DFT results

Formula & Case & Theory & Remark & Core-level C 1s binding-energy shift (relative to C bonded to 2 C in gaseous hexyne) [eV] \\
\hline
amorphous SiO2 with 2.1 OSiMe3 and 2.1 OH per nm² & C atom (in C6H10; bonded to 2 C, and to Si of the surface) of reacted 3-hexyne (turned into C7H13 (with CH3 from the slab, on Si)), coverage 0.69 per nm² & PBEsol ΔSCF on r2SCAN+rVV10 geometries & not checked against measurements; one small patch, and a learned potential made the glass; the surface is metastable, as it has a lower form; other products may be lower & -1.50 \\